Computed values

crystal & symmetry & case & method & calculated band gap [eV] \\
\hline
ordered Al₂S₀.₅Se₂.₅ & C2/m, No. 12 & - & r2SCAN & 0.6 \\
CsAlAsH & P3m1, No. 156 & (0001) in-plane biaxial strain of +0.8% & GW (G₀W₀@PBE) & 2.6 \\
SiI₃At & Pmn2₁, No. 31 & - & HSE06+D3 & 3.3 \\
V₂Fe & I4/mmm, No. 139 & constrained to the V₂Ru lattice & LDA & 0.0 \\